| compound | space group | case | theory | remark | result |
|---|---|---|---|---|---|
| ScZr4N4 | No. 87 | - | r²SCAN | - | V/N 13.4 Å3/atom |
| beta-Ga2Se3 | Cc | - | an optimally tuned hybrid (PBE-based) | - | tuned short-range exact-exchange mixing parameter 32.7 %; spread Ω of the Wannier function used in the optimal tuning 2.47 Å² |
| Ti2NbC3 | No. 62 | P at infinite dilution | GGA-PBEsol | - | enthalpy of solution of P substituting for C 0.33 eV; solution energy of P on the C site at saturation 1.78 eV; change in supercell volume on replacing one carbon atom with phosphorus 9.3 Å^3 |
| Sc3ZrSi8 | No. 25 | - | r²SCAN | - | surface energy of the most stable facet and termination 1.30 J/m² |
| GaZr3Te3 | No. 11 | - | GGA-PBEsol | - | modulus of elasticity in shear 37 GPa; Young's modulus E 93 GPa |
| Li2TlBr5 | No. 8 | (010)-oriented surface | r²SCAN+rVV10 | perhaps lowered by a distortion | surface formation energy 0.21 J/m² |
| MnBO3 | No. 15 | - | HSE | - | heat of formation -2.20 eV per atom |
| Zr5Al3 | No. 140 | - | r²SCAN | - | RMS Fermi velocity vF,rms 2.50 10⁵ m/s; a-axis plasma energy ħω_p 1.73 eV; plasma frequency for light polarized along b 1.73 eV; c-axis plasma energy ħω_p 3.05 eV |
| CuZn2AlTe4 | No. 121 | - | QSGW | - | QSGW direct band gap 2.95 eV |
| NaYTe2 | No. 166 | - | r²SCAN+rVV10 | - | V/N 31.3 Å3/atom |
| CuCd16Zn16Te32 | No. 119 | no spin | r²SCAN+rVV10 | - | mass per unit volume 5.76 g/cm³; crystal binding energy relative to isolated atoms 2.51 eV per atom; DOS at the Fermi level 0.131 per eV per atom |
| pyrochlore Y2V2O7 | - | (111)-oriented surface, slab: large | learned potential, on a structure that it relaxed and DFT didn't | - | MLIP adsorption energy of S (MLIP-relaxed structure, no DFT relaxation) 0.28 eV |
| KCu4As2 | No. 166 | - | r²SCAN | - | bulk elastic modulus 61 GPa |
| MgCuAs | No. 62 | (100)-oriented surface | GGA-PBEsol | - | surface formation energy 0.90 J/m² |
| BiOS | No. 139 | (103)-oriented surface | r²SCAN+D4 | - | surface formation energy 0.66 J/m² |
| NdPt3Ga2 | No. 191 | - | r²SCAN | - | heat of formation -0.99 eV per atom |
| Fe5Ir7 | No. 65 | (201)-oriented surface | r²SCAN | - | r²SCAN adsorption energy of O -0.26 eV; r²SCAN adsorption energy of N -0.48 eV; E_ads(N) − E_ads(O) (r2SCAN) -0.221 eV |
| SnGe2Sb3 | No. 12 | - | optB86b-vdW | - | heat of formation 0.06 eV per atom |
| Ca2HfO4 | No. 61 | - | r²SCAN+U, scaled to measurement | - | Eem(Mn²⁺) from r²SCAN+U 2.05 eV |
| TiSi15S32 | I-4 | - | B3LYP | - | magnetization M 0.00 μB per atom |
| VCrB4 | P6/mmm | - | r²SCAN | - | V/N 7.9 Å3/atom |
| Al8BiAs7 | No. 216 | (331)-oriented surface | r²SCAN+rVV10 | may be polar | surface formation energy 1.08 J/m² |
| 6R-CaSi2 | R-3m | (01-12) surface | r²SCAN+rVV10 | - | work function Φ 3.69 eV |
| Sr3Al2As4 | C2/c | - | HSE | - | calculated minimum vertical gap between the valence and conduction bands 1.78 eV; calculated SOC-corrected band gap 1.75 eV |